Hf2Zr2O [P4/mmm] | SevenNet-0 (machine-learned potential) (remark: without LO-TO splitting) | highest phonon wavenumber at q = 0 (without LO–TO splitting) 279 cm^-1
Mo2ZrS3Te3 [P3m1] | rVV10 | average volume per atom 23.7 Å^3/atom
Hg4S3Se [R3m] | PBEsol (remark: doubtful; metallic, and in good metals electrons carry most of the heat; the lattice part leaves out scattering by electrons, so may be too high) | lattice thermal conductivity parallel to c (300 K) 0.829 W/mK
tetragonal CaAu4ZnIn [I-4m2] | HSE06 | average volume per atom 19.6 Å^3/atom